Hf2Ru3In (P4/mmm, No. 123)
functional: r2SCAN
remark: metallic, and in good metals electrons carry most of the heat
B/G ratio: 2.02
longitudinal wave velocity: 5.08 km/s
transverse wave speed cT: 2.77 km/s
Debye sound velocity vD: 3.09 km/s
θ_Debye: 360 K
minimum lattice thermal conductivity: 0.90 W m⁻¹ K⁻¹